Calculated properties

We ran r2SCAN meta-GGA on single-layer CuGaP$_2$S$_6$ with the CuInP$_2$S$_6$ structure (in a form with the mobile ion in the middle plane, moved towards the phosphorus, on the polar form's lattice) (remark: not checked against measurements) and found that its relative energy (polar phase taken as zero) is 272.52 meV per 10-atom cell. We ran r2SCAN+rVV10 on a CuInP2S6-type monolayer of AgSbP2S6 (in a form with no polar shift, on its own relaxed lattice) (remark: not checked against measurements; it has no polar well) and found that its relative energy (polar phase taken as zero) is 0.0 meV per 10-atom cell. We ran r2SCAN meta-GGA on single-layer CuLaP$_2$S$_6$ with the CuInP$_2$S$_6$ structure (in a form with the mobile ion in the middle plane, moved towards the other metal, on the polar form's lattice) (remark: not checked against measurements) and found that its relative energy (polar phase taken as zero) is 266.88 meV per 10-atom cell. When single-layer CuInP$_2$Se$_6$ with the CuInP$_2$S$_6$ structure (at -1% biaxial strain, in a form with the mobile ion in the middle plane, moved towards the other metal, on the polar form's lattice) is calculated with DFT (PBEsol) (remark: not checked against measurements), the relative energy (polar phase taken as zero) is 35.3 meV per 10-atom cell. We ran r2SCAN+rVV10 on single-layer CuScP$_2$Se$_6$ with the CuInP$_2$S$_6$ structure (lowest form kept from a search in a 2×1 cell, on the polar form's lattice, space group P21) (remark: not checked against measurements; only roughly relaxed, and may have returned to the polar or another known form) and found that its relative energy (polar phase taken as zero) is -125.00 meV per 10-atom cell, its absolute potential difference between the vacua on its two sides is 0.00 V and its thickness from atomic positions (z$_{max}$ − z$_{min}$) is 3.88 Å.